First-principles data

r²SCAN, static, by perturbation theory run on ferroelectric orthorhombic HfO2 finished: static d for like polarisations in the best direction = 6.81 pm/V, powder's static d = 3.80 pm/V